DFT results

HSE06 run on double perovskite MgLa2GeO6 finished: calculated widest gap near the Fermi level = 6.018 eV, calculated gap between filled and empty levels = 6.018 eV
WC run on GaAlSe3, two-dimensional structure finished: calculated widest gap near the Fermi level = 1.759 eV, calculated gap between filled and empty levels = 1.759 eV
HSE06 run on orthorhombic BaUSi2O8 [Cmcm, no. 63], neutral O self-interstitial, supercell size: 24 atoms finished: calculated widest gap near the Fermi level = 2.053 eV, calculated gap between filled and empty levels = 1.397 eV, largest spin moment on one atom = 1.310 μB
r2SCAN+D3(BJ)-ATM run on Ba3WO5Cl2 [P21/m], neutral W vacancy, 44-atom cell finished: calculated widest gap near the Fermi level = 2.684 eV, calculated gap between filled and empty levels = 0.871 eV
LDA run on tetragonal BaAu2O2 [I41/amd, no. 141] finished: calculated widest gap near the Fermi level = 1.603 eV, calculated gap between filled and empty levels = 1.603 eV
HSE06 run on tetragonal MgAc2O4 [I4/mmm, no. 139], neutral missing Ac atom, supercell size: 35 atoms finished: calculated widest gap near the Fermi level = 3.944 eV, calculated gap between filled and empty levels = 0.000 eV, net spin moment of the cell = 3 μB, largest spin moment on one atom = 0.462 μB
PBEsol run on tetragonal ordered In0.4Al0.6Sb [I-4m2, no. 119], neutral missing Al atom (site 2 of 2), supercell size: 30 atoms finished: calculated widest gap near the Fermi level = 0.395 eV, calculated gap between filled and empty levels = 0.000 eV
LDA run on WSSe, two-dimensional structure finished: calculated widest gap near the Fermi level = 1.735 eV, calculated gap between filled and empty levels = 1.735 eV
PBEsol0 run on rhombohedral Al7P6As [R3m, no. 160] finished: calculated widest gap near the Fermi level = 2.566 eV, calculated gap between filled and empty levels = 2.566 eV
HSE06 run on orthorhombic CsRbLi2Br4 [Amm2, no. 38] finished: calculated widest gap near the Fermi level = 5.550 eV, calculated gap between filled and empty levels = 5.550 eV
HSE06 run on tetragonal In2GaAlSb4 [P-4m2, no. 115] finished: calculated widest gap near the Fermi level = 0.703 eV, calculated gap between filled and empty levels = 0.703 eV
HSE06 run on dolerophanite (Cu2SO5) (remark: doubtful) finished: calculated widest gap near the Fermi level = 3.050 eV
HISS+SOC run on monoclinic Cd4Hg2Se5Te [Cm, no. 8], neutral missing Se atom (site 3 of 5), supercell size: 36 atoms finished: calculated widest gap near the Fermi level = 1.302 eV, calculated gap between filled and empty levels = 1.302 eV
HISS run on monoclinic Ga2Al4N3P3 [Cm, no. 8], substitutional Fe on the Ga site (4-fold site), on 1 of 4 sublattice sites finished: calculated widest gap near the Fermi level = 1.142 eV, calculated gap between filled and empty levels = 1.142 eV, net spin moment of the cell = 5 μB, largest spin moment on one atom = 3.825 μB
PBEsol run on orthorhombic Cu3VSe2Te2 [Cmm2, no. 35], neutral missing Cu atom (site 1 of 2), supercell size: 32 atoms finished: calculated widest gap near the Fermi level = 0.455 eV, calculated gap between filled and empty levels = 0.000 eV
HISS run on chalcopyrite cadmium tin arsenide [I-42d, no. 122] finished: calculated widest gap near the Fermi level = 0.491 eV, calculated gap between filled and empty levels = 0.491 eV [experimental value: band gap 0.26 eV (chalcopyrite)]